Simulation summary

HSE06 run on MgO, pair made of a lithium atom occupying a magnesium lattice site and a sodium atom occupying a magnesium lattice site, -1 charge state, S = 1/2, symmetry close to Cs (remark: HSE06, which gave the structure, may spread the hole too far) finished: net unpaired spin on all lithium atoms combined = 0.00 electrons, net unpaired spin on all magnesium atoms combined = -0.02 electrons, net unpaired spin on all sodium atoms combined = 0.00 electrons, net unpaired spin on all oxygen atoms combined = 1.02 electrons
DD-PBE0 on HSE06 geometries run on α-quartz SiO2, pair made of a nitrogen atom occupying an oxygen lattice site and an interstitial lithium atom, +1 charge state, S = 1/2, symmetry close to C1 finished: net unpaired spin on all lithium atoms combined = 0.00 electrons, net unpaired spin on all nitrogen atoms combined = 0.90 electrons, net unpaired spin on all oxygen atoms combined = 0.09 electrons, net unpaired spin on all silicon atoms combined = 0.01 electrons